At the r2SCAN meta-GGA level, VPtB (space group Cmcm) shows a crystal density of 12.70 g/cc, an energy relative to competing phases of 38 meV per atom, an E_coh of 6.18 eV per atom and a DOS(E_F) of 0.58 per eV per atom.

At the r²SCAN+rVV10 level, Ti2Ge (space group P63/mmc) shows a crystal density of 6.01 g/cc, an energy relative to competing phases of 59 meV per atom, an E_coh of 5.26 eV per atom and a DOS(E_F) of 0.09 per eV per atom.

According to r²SCAN, at 300 K with vibrations, orthorhombic ThRh5As2 (space group Immm) has a V(300 K) from r2SCAN with phonon contributions of 16.71 Å³ per atom.

At the r2SCAN meta-GGA level, the (100) surface of rutile SnO2 (space group P42/mnm) shows a surface formation energy of 1.46 J m⁻².